DFT results

- fluorine replacing one silicon atom 2.3 Å beneath the tetragonal MoSi2(110) surface terminated by molybdenum and silicon: rev-vdW-DF2 (remark: this method missed its lab check on pure metals) substitution energy (F taken from gaseous HF minus ½ H2, Si returned to solid Si) 3.30 eV, segregation energy (from the like site 4.5 Å deep, negative if this site is favored) 0.01 eV
- single I-for-Si substitution in the terminating Si plane of PtSi(011), unit cell with b < a < c, I leaves the site during geometry optimization: BEEF-vdW on rescaled rev-vdW-DF2 geometries (remark: the same calculation in rev-vdW-DF2 missed its lab check on pure metals; metastable, as the impurity lies lower away from the site) substitution energy (I taken from gaseous HI minus ½ H2, Si returned to solid Si) -0.85 eV, segregation energy (from the like site 5.1 Å deep, negative if this site is favored) -4.48 eV
- single O dopant replacing a host atom 2.2 Å under the Ti(0001) surface, O shifts off the site during geometry optimization: RPBE on rescaled rev-vdW-DF2 geometries (remark: the same calculation in rev-vdW-DF2 missed its lab check on pure metals; magnetic, but relaxed without spin; a whole plane shifted sideways, so it may depend on the slab's size; metastable, as a structure with a displaced host atom lies over 1 eV lower) substitution energy (O taken from gaseous H2O minus H2, Ti returned to solid Ti) -0.60 eV, segregation energy (from the like site 4.5 Å deep, negative if this site is favored) 0.20 eV
- single Ge dopant replacing a host atom 5.4 Å under the Cu(100) surface: RPBE on rescaled rev-vdW-DF2 geometries (remark: the same calculation in rev-vdW-DF2 missed its lab check on pure metals) substitution energy (Ge taken from solid Ge, Cu returned to solid Cu) 0.00 eV
- La on Ti's site in amorphous TiN, mean over sites: PBEsol on r²SCAN geometries (remark: not checked against measurements; a learned potential made the glass) substitution energy (against bulk La and bulk Ti) 1.81 eV
- Sb in place of one Ni atom 4.2 Å below the Al/Ni-terminated NiAl(110) surface: rev-vdW-DF2 (remark: this method missed its lab check on pure metals) substitution energy (Sb taken from gaseous SbH3 minus 3/2 H2, Ni returned to ferromagnetic solid Ni) 2.67 eV
- substitutional tungsten on an ruthenium site in a-Ru72B28, site average: PBEsol on r²SCAN geometries (remark: not checked against measurements; a learned potential made the glass) substitution energy (against bulk W and bulk Ru) -0.24 eV
- single Pt-for-Ti substitution 1.0 Å deep in the Si-terminated C49-TiSi2(021) slab, axes a < c < b: BEEF-vdW on rescaled rev-vdW-DF2 geometries (remark: the same calculation in rev-vdW-DF2 missed its lab check on pure metals; the real surface would probably be partly covered by its own adatoms) substitution energy (Pt taken from solid Pt, Ti returned to solid Ti) 0.80 eV, segregation energy (from the like site 4.5 Å deep, negative if this site is favored) -1.71 eV
- Ge substituting for one Mo atom 0.7 Å beneath the stepped Mo(321) surface: r²SCAN+rVV10 on rescaled rev-vdW-DF2 geometries (remark: the same calculation in rev-vdW-DF2 missed its lab check on pure metals) substitution energy (Ge taken from solid Ge, Mo returned to solid Mo) -1.52 eV, segregation energy (from the like site 4.0 Å deep, negative if this site is favored) -1.60 eV
- Ag on Hf's site in amorphous Hf41Si11N48, mean over sites: PBEsol on r²SCAN geometries (remark: not checked against measurements; a learned potential made the glass) substitution energy (against bulk Ag and bulk Hf) 3.78 eV
- single Pt-for-W substitution 5.1 Å under the terminating Si plane of tetragonal WSi2(112): r²SCAN+rVV10 on rescaled rev-vdW-DF2 geometries (remark: the same calculation in rev-vdW-DF2 missed its lab check on pure metals) substitution energy (Pt taken from solid Pt, W returned to solid W) 1.16 eV
- one nickel atom incorporated on the cobalt sublattice of CoAl at 0.2 Å below the Al/Co-terminated (110) face: BEEF-vdW on rescaled rev-vdW-DF2 geometries (remark: the same calculation in rev-vdW-DF2 missed its lab check on pure metals) substitution energy (Ni taken from ferromagnetic solid Ni, Co returned to ferromagnetic solid Co) -0.52 eV, segregation energy (from the like site 4.1 Å deep, negative if this site is favored) -0.49 eV
- S_Al defect 2.7 Å beneath the Al-terminated (110) surface of γ-TiAl, Miller indices in the 4-atom cell setting: rev-vdW-DF2 (remark: this method missed its lab check on pure metals) substitution energy (S taken from gaseous H2S minus H2, Al returned to solid Al) 0.20 eV, segregation energy (from the like site 5.5 Å deep, negative if this site is favored) 0.12 eV
- Cu in place of one Ni atom in the top plane of the ferromagnetic Ni(100) surface: rev-vdW-DF2 (remark: this method missed its lab check on pure metals) substitution energy (Cu taken from solid Cu, Ni returned to ferromagnetic solid Ni) -0.19 eV, segregation energy (from the like site 5.2 Å deep, negative if this site is favored) -0.33 eV
- As in place of one N atom 0.8 Å below the N-terminated ε-TaN(10-11) surface, As shifts off the site during geometry optimization: BEEF-vdW on rescaled rev-vdW-DF2 geometries (remark: the same calculation in rev-vdW-DF2 missed its lab check on pure metals) substitution energy (As taken from gaseous AsH3 minus 3/2 H2, N returned to gaseous NH3 minus 3/2 H2) -0.12 eV, segregation energy (from the like site 4.8 Å deep, negative if this site is favored) -4.58 eV
- single F_Si defect 3.0 Å beneath the Si-terminated NiSi2(111) surface, F shifts off the site during geometry optimization: r²SCAN+rVV10 on rescaled rev-vdW-DF2 geometries (remark: the same calculation in rev-vdW-DF2 missed its lab check on pure metals) substitution energy (F taken from gaseous HF minus ½ H2, Si returned to solid Si) 1.46 eV, segregation energy (from the like site 4.6 Å deep, negative if this site is favored) -0.41 eV
- P_Ir in IrSi(011) (Si-terminated, site depth 3.5 Å), lattice constants ordered b < a < c: BEEF-vdW on rescaled rev-vdW-DF2 geometries (remark: the same calculation in rev-vdW-DF2 missed its lab check on pure metals; a whole plane shifted sideways, so it may depend on the slab's size) substitution energy (P taken from gaseous PH3 minus 3/2 H2, Ir returned to solid Ir) 1.88 eV
- single As-for-Sc substitution in the terminating Sc plane of ScSi(010), axes c < a < b, As relaxes off the site: r²SCAN+rVV10 on rescaled rev-vdW-DF2 geometries (remark: the same calculation in rev-vdW-DF2 missed its lab check on pure metals; metastable, as the impurity lies over 1 eV lower away from the site) substitution energy (As taken from gaseous AsH3 minus 3/2 H2, Sc returned to solid Sc) 1.17 eV, segregation energy (from the like site 4.8 Å deep, negative if this site is favored) -1.36 eV
- single Cl-for-Si substitution in the terminating Si plane of TaSi2(10-12), Cl shifts off the site during geometry optimization: rev-vdW-DF2 (remark: this method missed its lab check on pure metals) substitution energy (Cl taken from gaseous HCl minus ½ H2, Si returned to solid Si) -0.85 eV, segregation energy (from the like site 4.2 Å deep, negative if this site is favored) -3.97 eV
- Pt in place of one Ru atom 4.2 Å below the Ru(0001) surface: BEEF-vdW on rescaled rev-vdW-DF2 geometries (remark: the same calculation in rev-vdW-DF2 missed its lab check on pure metals) substitution energy (Pt taken from solid Pt, Ru returned to solid Ru) -0.02 eV
- Zn_Ru in RuAl(100) (Al-terminated, site depth 4.3 Å): RPBE on rescaled rev-vdW-DF2 geometries (remark: the same calculation in rev-vdW-DF2 missed its lab check on pure metals) substitution energy (Zn taken from solid Zn, Ru returned to solid Ru) 0.43 eV
- substitutional molybdenum on an tungsten site in a-W2C, site average: PBEsol on r²SCAN geometries (remark: not checked against measurements; a learned potential made the glass) substitution energy (against bulk Mo and bulk W) -0.27 eV
- single W dopant replacing a host atom 2.3 Å under the Pd(111) surface: rev-vdW-DF2 (remark: this method missed its lab check on pure metals) substitution energy (W taken from solid W, Pd returned to solid Pd) -1.66 eV, segregation energy (from the like site 4.5 Å deep, negative if this site is favored) -0.20 eV
- Zn in place of one Rh atom 3.7 Å below the Rh(100) surface: rev-vdW-DF2 (remark: this method missed its lab check on pure metals) substitution energy (Zn taken from solid Zn, Rh returned to solid Rh) -0.33 eV